First-principles data

We ran r2SCAN+rVV10 on TlInZrSe3 (P21/m, #11) and found that its mean net atomic charge of Tl from Bader analysis is 0.53 e, its mean net atomic charge of In from Bader analysis is 0.64 e, its mean net atomic charge of Zr from Bader analysis is 2.02 e and its mean net atomic charge of Se from Bader analysis is -1.06 e.
We ran DFT-r2SCAN on ZnSc2F8 (C2/m, #12) and found that its mean net atomic charge of Zn from Bader analysis is 1.56 e, its mean net atomic charge of Sc from Bader analysis is 2.27 e and its mean net atomic charge of F from Bader analysis is -0.76 e.
We ran DFT-r2SCAN on PbGaTaO5 (C2/c) and found that its mean net atomic charge of Pb from Bader analysis is 1.49 e, its mean net atomic charge of Ga from Bader analysis is 1.96 e, its mean net atomic charge of Ta from Bader analysis is 3.06 e and its mean net atomic charge of O from Bader analysis is -1.30 e.
We ran DFT-r2SCAN on Ni4IrPd3 (I4/mmm, #139) and found that its mean net atomic charge of Ni from Bader analysis is 0.30 e, its mean net atomic charge of Ir from Bader analysis is -0.40 e and its mean net atomic charge of Pd from Bader analysis is -0.26 e.
When Hf2FeCoIr2Al2 (P-4m2, #115) is calculated with DFT-r2SCAN, the mean net atomic charge of Hf from Bader analysis is 1.66 e, the mean net atomic charge of Fe from Bader analysis is -0.61 e, the mean net atomic charge of Co from Bader analysis is -0.63 e, the mean net atomic charge of Ir from Bader analysis is -2.88 e and the mean net atomic charge of Al from Bader analysis is 1.84 e.
When Li3RhF6 (R-3, #148) is calculated with DFT-r2SCAN, the mean net atomic charge of Li from Bader analysis is 0.92 e, the mean net atomic charge of Rh from Bader analysis is 1.65 e and the mean net atomic charge of F from Bader analysis is -0.74 e.
When CaAl11 (I41/amd, #141) is calculated with DFT-r2SCAN, the mean net atomic charge of Ca from Bader analysis is 1.39 e and the mean net atomic charge of Al from Bader analysis is -0.13 e.
We ran r2SCAN+U on Mg8V5O16 (P1, #1) and found that its mean net atomic charge of Mg from Bader analysis is 1.75 e, its mean net atomic charge of V from Bader analysis is 1.97 e and its mean net atomic charge of O from Bader analysis is -1.49 e.